DFT results

We ran PBEsol on Li2TaNbO6 (space group R-3) (+4.5% biaxial strain in the (0001) plane, other dimensions held) and found that its average nearest-neighbour interatomic distance is 2.043 Å, its shortest Nb–neighbor distance in the first coordination shell is 2.004 Å and its longest Nb–X distance (X = first-shell neighbor) is 2.004 Å. We ran PBE on TaNb2C3 (space group P-3m1) (with the lattice vectors of TaNb2N3) and found that its average nearest-neighbour interatomic distance is 2.205 Å and its C-site bond length averaged over the 6 nearest neighbours is 2.211 Å. When YAlTaNbO8 (space group P2) (with the lattice vectors of YScTaNbO8) is calculated with r2SCAN, the average nearest-neighbour interatomic distance is 1.974 Å and the Al-site bond length averaged over the 6 nearest neighbours is 2.026 Å. When TaNiGeSi (space group Pmn21) (with the lattice vectors of HfNiGeSi) is calculated with PBEsol, the average nearest-neighbour interatomic distance is 2.433 Å and the Ta-site bond length averaged over the 12 nearest neighbours is 2.839 Å. When cubic perovskite AgTaO3 (under biaxial strain of -3% in the (001) plane, other dimensions fixed) is calculated with PBEsol, the average nearest-neighbour interatomic distance is 2.089 Å, the shortest Ag–neighbor distance in the first coordination shell is 2.713 Å and the longest Ag–X distance (X = first-shell neighbor) is 2.755 Å. When MgSnO2 (space group Pmc21) (with the lattice vectors of MgZnO2) is calculated with PBEsol, the average nearest-neighbour interatomic distance is 1.998 Å and the Sn-site bond length averaged over the 4 nearest neighbours is 2.251 Å. When a freestanding sheet of GeSe (uniaxial strain εyy = -0.8%, y in-plane and ⊥ shortest lattice vector) is calculated with PBE, the average nearest-neighbour interatomic distance is 2.555 Å, the separation of the outermost nuclei along the surface normal is 1.448 Å, the shortest Se–neighbor distance in the first coordination shell is 2.555 Å, the longest Se–X distance (X = first-shell neighbor) is 2.563 Å and the transverse in-plane strain ε_trans is 0.178 %. When Y2Sc2InGa2N7 (space group Imm2) (+2% biaxial strain in the (010) plane, other dimensions held) is calculated with r2SCAN, the average nearest-neighbour interatomic distance is 2.244 Å, the shortest In–neighbor distance in the first coordination shell is 2.290 Å and the longest In–X distance (X = first-shell neighbor) is 2.441 Å.